Computed values

[DFT (PBE)] PdNiGe2 (Pmc21): E_form = -0.37 eV atom⁻¹
[DFT (PBE)] tetragonal HfTi3S8 (I-42m): electron effective mass m* = 0.25 m0
[DFT (PBE)] hexagonal Cu2NiSe3 (P-6m2), at p = 3 GPa: relative volume change = -3.861 %
[DFT (PBE)] rhombohedral CoAlNi2 (R3m): Drude plasma energy ħω_p along the c axis = 4.507 eV, orientation-averaged ρλ product = 8.880 10⁻¹⁶ Ω m², ab-plane ρ × λ = 7.867 10⁻¹⁶ Ω m², (ρλ)_c = 11.96 10⁻¹⁶ Ω m²